compound	symmetry	case	functional	remark	result	expt.
Zr3TaTe8	R-3m	sheet, 2 layers	LDA	doubtful	density of states N(E) averaged over approximately EF ± 0.2 eV 0.390 states/eV per atom	-
monoclinic KO8S2V	C2/m	point defect H_i^{×}, 36-atom simulation cell	r²SCAN	-	maximum change in position of a host atom 0.392 Å	-
trigonal CoCs2FSSe	P3m1	-	r2SCAN+rVV10	doubtful: a label or description may not fit the structure that was computed	electron band mass 0.91 m₀	-
(100) tetragonal AgCaPdSi2 surface	I-4m2	4.2 Å thick layer	r2SCAN+D3(BJ)	-	workfunction 3.69 eV	-
tetragonal CSi	P42/mnm	-	LDA	-	hole effective mass (harmonic mean over directions) 0.576 m₀	CSi (alpha, wurtzite, P63mc): hole mass = 1 m_e (300 K)
V2Al3	P4/m	(100) surface, 9.0 Å film	LDA	-	workfunction 3.79 eV	-
Ga6SbAs5	P31m	(10-10) surface, 18.2 Å film	r²SCAN	-	E_vac − E_CBM 3.91 eV	-
(11-20) rhombohedral InS2Sc surface	R-3m	5.5 Å thick layer	GGA-PBEsol	-	calculated minimum vertical band gap 0.726 eV	-
trigonal Co8Ni3Rh5	P3m1	-	HSE06	doubtful: the cell isn't fully relaxed	density of states N(E) averaged over approximately EF ± 0.4 eV 0.448 states/eV per atom; spin polarisation near the Fermi level -30.81 %; maximum site-projected spin moment 2.261 μ_B	-
(110) monoclinic Ga5Mg surface	C2/m	3.7 Å thick layer	r²SCAN	-	workfunction 4.43 eV	-
rhombohedral CoFe3Ni4	R3m	-	GGA-PBEsol	-	density of states N(E) averaged over approximately EF ± 0.4 eV 1.344 states/eV per atom; spin polarisation near the Fermi level -22.87 %; maximum site-projected spin moment 2.444 μ_B	-
orthorhombic CoO4P	Pnma	point defect Mg_Co, substituted fraction x = 1/8	r²SCAN	not the ground state	calculated maximum gap around the Fermi energy 0.485 eV; calculated gap between the highest occupied and lowest unoccupied levels 0.000 eV	-
triclinic AlAsGa5P5	P1	-	r²SCAN	-	lattice parameter along the a axis 3.872 Å; cell parameter along the b axis 6.821 Å; unit-cell edge length c 10.25 Å	-
Ir5Ni	P4/mmm	-	BEEF-vdW	-	density of states N(E) averaged over approximately EF ± 0.4 eV 1.132 states/eV per atom	-
(110) orthorhombic Ag2S4SiZn surface	Pmn21	10.0 Å thick layer	mBEEF	-	IP 5.93 eV	-
Ni2AgCu5	Pmm2	-	GGA-PBEsol	-	bulk elastic modulus 173 GPa	-